{"compound": "amorphous Al2O3 surface bearing 7.2 OH groups per nm²", "system": "reaction O-H* + Mo(NtBu)2(NMe2)2 → O-Mo(NtBu)(NHtBu)(NMe2)2* (Mo(NtBu)2(NMe2)2 = bis(tert-butylimido)bis(dimethylamido)molybdenum), 2.22 nm² of surface per supercell", "method": "r2SCAN+rVV10", "remark": "one patch of a glass that a learned potential made; the product is barely a minimum; the slab has a lower form", "interatomic distance across the newly formed H–N bond in the relaxed product [Å]": 1.11, "interatomic distance across the newly formed Mo–O bond in the relaxed product [Å]": 2.06}
{"compound": "the reaction Si2H6* → 2 SiH3* on Mo(110) precovered with 10.7 F per nm²", "system": "1.12 nm² cell", "method": "optB88-vdW//rev-vdW-DF2", "remark": "not checked against measurements; the layer rearranges into a higher form than its reference, and a lower one may exist; an adsorbed state may be short-lived; it may split as it lands; the layer has a lower arrangement that the search missed", "reaction energy with each species adsorbed separately [eV]": -2.57}
{"compound": "InGaZnO4", "space_group": "P2/m, #10", "system": "complex formed by F at the O position and Li at the Zn position, Ga and Zn ordered in rows, charge +1, spin 1/2, on the O site with 3 In and 1 Zn at a mean 2.12 Å, about Cs symmetry, nucleus: O with 2 Ga at 1.97 Å and 1 Li at 2.13 Å, with the most spin", "method": "DFT-HSE06", "a_iso(¹⁷O) [MHz]": -52.2, "¹⁷O dipolar hyperfine coupling T (A∥ = a_iso + 2T) [MHz]": -124, "¹⁷O quadrupole coupling constant [MHz]": -12.5, "EFG asymmetry (Vxx − Vyy)/Vzz": 0.42, "Voronoi atomic spin population ρ [electrons]": 0.808, "PAW-sphere s spin population of the atom [electrons]": 0.012}
{"compound": "OH⁻-induced Si–H bond rupture in SiH(SiH3)2-H (a molecular model of silicon) in aqueous media", "system": "6 added explicit waters, c(etchant) = 1 mol/L, along the associative path", "method": "ωB97M-V/C-PCM//B3LYP-D4", "remark": "this method missed its lab check", "effective activation Gibbs energy at 25 °C (maximum rise above the lowest preceding minimum, reactants included) [kJ/mol]": 73.7, "log₁₀(k_TST/s⁻¹) per bond (25 °C, [etchant] = 1 M)": -0.1}
{"compound": "TiN(111) with a full monolayer of O at the next-layer N lattice sites and 1/3 ML H bonded to O", "system": "reaction O-H* + MoCp2H2 → O-MoH2(C5H5)* + CpH (MoCp2H2 = bis(cyclopentadienyl)dihydridomolybdenum), 0.93 nm² of surface per supercell", "method": "r2SCAN+rVV10", "remark": "not checked against measurements", "E(separated products) − E(separated reactants) [eV]": 0.54}
{"compound": "gaseous ZrMe(OMe)", "system": "name: methoxo(methyl)zirconium", "method": "ωB97M-V without VV10//ωB97X-D3(BJ)", "remark": "a ground state's spin is unsure", "permanent dipole moment [D]": 1.01}
{"compound": "atomic N adsorbed on Si-terminated MnP-type RhSi(011) (axes b < a < c)", "method": "rev-vdW-DF2", "remark": "this method missed its lab check", "reaction energy of formation from gaseous NH3 and gaseous H2 [eV]": 1.53}
{"compound": "gaseous NiH(dmap)", "system": "name: (1-dimethylamino-2-propoxo)hydridonickel", "method": "r2SCAN-D4//ωB97X-D3(BJ)", "remark": "not checked against measurements", "vertical ionization energy [eV]": 7.82, "ionization energy (adiabatic) [eV]": 7.42, "EA_v [eV]": 0.52, "EA (adiabatic) [eV]": 0.77, "E(neutral) − E(anion) at the anion's equilibrium geometry [eV]": 0.99}
{"compound": "borophosphosilicate glass (Si28B6P4O75, B:P:Si = 3:2:14)", "system": "one NH3 molecule, at the limiting constriction of one cell, ringed by 8 Si, 3 B, 1 P and 12 O atoms, centre 2.08 Å from the nearest atom of the unperturbed matrix, nearest contact H–O at 1.91 Å", "method": "transition-state theory on r2SCAN+rVV10", "remark": "not checked against measurements; the glass is a bond-switching model; a lower path may be missing; uncertain by an order of magnitude or more; a real film may be far more permeable", "decadic logarithm of the gas permeability coefficient in mol·m⁻¹·s⁻¹·Pa⁻¹ for that cell at infinite dilution and 200 °C": -23.0, "decadic logarithm of the gas permeability coefficient in mol·m⁻¹·s⁻¹·Pa⁻¹ for that cell at infinite dilution and 400 °C": -20.9, "decadic logarithm of the gas permeability coefficient in mol·m⁻¹·s⁻¹·Pa⁻¹ for that cell at infinite dilution and 900 °C": -18.7}
{"compound": "vacuum-separated HfO2 (100) slab containing 4 cation layers and constructed from the monoclinic structure (space group P21/c)", "system": "before adsorption", "method": "HSE06 on r2SCAN+rVV10 geometries", "remark": "not checked against measurements", "specific surface energy (mean of both faces) [J/m^2]": 1.82, "energy with respect to the bulk monoclinic (P21/c) phase [meV per cation]": 771.0, "absolute vacuum-level difference between the two surfaces [eV]": 0.00}
{"compound": "dissociation of adsorbed SiH2I2 into adsorbed SiH2I and I on Ni/Si-terminated NiSi(111) at a preadsorbed Si coverage of 2.6 nm⁻²", "system": "slab area 1.16 × 10⁻¹⁴ cm² per cell", "method": "harmonic transition-state theory on RPBE//rev-vdW-DF2", "log10(k_rev/s⁻¹) at 300 °C, per site at unit coverages": 0.0, "log₁₀ of the surface reaction probability per collision from the gas phase at 300 °C": -11.2}
{"compound": "a-SiO2 slab with a surface OH concentration of 4.1 per nm²", "system": "reaction O-H* + SiMe3(NHSiMe3) → O-SiMe2(NHSiMe3)* + CH4 (first ligand exchange), simulation box cross-sectional area: 1.45 nm2", "method": "r2SCAN+rVV10", "remark": "one patch of a glass that a learned potential made", "Si–O interatomic distance for the new bond in the product structure [Å]": 1.69}
{"compound": "gaseous C2F3", "system": "name: trifluorovinyl radical", "method": "ωB97M-V//ωB97X-D3(BJ)", "EA (adiabatic) [eV]": 2.42}
{"compound": "interstitial W in amorphous Ta40W35Si25", "system": "inserted into the largest voids, then relaxed, average over sites", "method": "RPBE on r2SCAN geometries", "remark": "the same calculation in r2SCAN missed its lab check; a learned potential made the glass; some hops end in hardly any well; other atoms move most in some hops; the glass settled further at some sites; single hops understate the barrier to diffusion", "migration barrier of the lowest-energy single hop, relative to its starting site [eV]": 1.19, "formation energy of the saddle-point configuration of the lowest-barrier hop, with μ_W = E(bulk W) [eV]": 2.58}
{"compound": "stepped silicon (001)-(2×1) surface, rebonded SB edge structure, all other surface sites capped by H", "system": "reaction Si2H6(g) → SiH3* + SiH3* (dissociative adsorption) at the two atoms of the upper terrace's last dimer (bare Si and bare Si), slab model with a 4.73 nm² lateral cell", "method": "transition-state theory on HSE06-D3(BJ)//r2SCAN+rVV10 with a CCSD(T) cluster correction", "remark": "r2SCAN+rVV10 missed its lab check on barriers", "log10 of the rate in s⁻¹ per unoccupied site for gas-phase reactant at 1 Torr crossing the barrier at 400 °C": -1.9, "log10 of the rate in s⁻¹ per unoccupied site for gas-phase reactant at 1 Torr crossing the barrier at 600 °C": -1.0, "log10 of the rate in s⁻¹ per unoccupied site for gas-phase reactant at 1 Torr crossing the barrier at 800 °C": -0.5, "log10 of the rate in s⁻¹ per unoccupied site for gas-phase reactant at 1 Torr crossing the barrier at 1000 °C": 0.0, "log10 of the rate coefficient in s⁻¹ for crossing the barrier out of the adsorbed state at 400 °C": 7.7}
{"compound": "WSi2", "space_group": "I4/mmm, #139", "system": "C11b structure, uniaxial strain perpendicular to (001), in-plane lattice parameters fixed", "method": "DFT-PBEsol", "remark": "past the first instability in r2SCAN", "σ_true at 12% tensile strain [GPa]": 36.2, "σ_true at 15% tensile strain [GPa]": 37.9, "σ_true at 18% tensile strain [GPa]": 38.3, "σ_true at 21% tensile strain [GPa]": 36.9}